Sr5MgSeS5 (Cm) by GW (G0W0@r²SCAN) → calculated energy gap 4.14 eV
Ti5MoCN5 (#156) by HSE → cell volume per atom 9.5 Å³/atom
Sr2PdPtGe6 (#38) by AM05 → calculated energy gap 0.00 eV
TaNb2 (Cmmm) by SCAN → calculated energy gap 0.00 eV
WPd2 (#71) by r²SCAN → cell volume per atom 14.9 Å³/atom
NaBeN (#64) by HSE → calculated smallest valence-to-conduction band gap at the same k-point 2.512 eV
SrAuP (#63) by LDA → calculated energy gap 0.00 eV
Ti6Mn3Tl2In (Cmmm) by r²SCAN → E_f -0.09 eV atom⁻¹
Ba2AgCuSb2 (#187) by MACE-MPA-0 (machine-learned potential) → elastic modulus C44 26.93 GPa, VRH Poisson's ratio 0.242, polycrystalline P-wave velocity 3.470 km s⁻¹, polycrystalline transverse sound velocity 2.025 km s⁻¹, θ_D^el 213.9 K
BiSb3S2Te4 (#160) by PET-OMat-S+D3(BJ) (machine-learned potential) → polycrystalline shear modulus in the Voigt-Reuss-Hill approximation 16.67 GPa, polycrystalline Young's modulus (Hill) 42.88 GPa, elastic modulus C11 63.53 GPa, elastic modulus C12 20.75 GPa, elastic modulus C13 24.00 GPa, elastic modulus C33 41.02 GPa
Li2GeI4 (#12) by r²SCAN → direction-averaged optical dielectric constant 5.410, long-wavelength index of refraction (isotropic average) 2.326
MgHfAuZn (#216) by HSE → lowest Γ-point phonon frequency excluding acoustic modes (imaginary reported as negative) 95.57 cm⁻¹